With r²SCAN, we obtain for Ag3I2ClBr6 (C2/m) a ρ of 4.920 g/cm^3, a ⟨dNN⟩ of 2.692 angstrom, a lattice parameter a of 7.505 angstrom, a unit cell dimension b of 12.46 angstrom, a c of 7.902 angstrom and a conventional unit-cell parameter β of 94.01 deg. Calculations on the (0001) surface of Ba3MnN3 (P63/m) (10.9 Å film) with r²SCAN yield a maximum local spin moment of 1.310 Bohr magnetons. With GGA-PBEsol, we obtain for a neutral Se-on-vanadium antisite defect (site 2 of 3) in vanadium selenide (V5Se8) (C2/m) (26-atom host supercell) (remark: doubtful) a mean outward displacement of first-shell atoms from the defect site of 0.173 angstrom and a largest atomic shift in the host crystal of 0.409 angstrom. Calculations on a Nb atom occupying a Zn lattice site in chalcopyrite ZnSiAs2 (6.25% Nb-doped) with r²SCAN yield a total spin moment ms of the cell of 1 Bohr magnetons and a maximum local spin moment of 0.624 Bohr magnetons.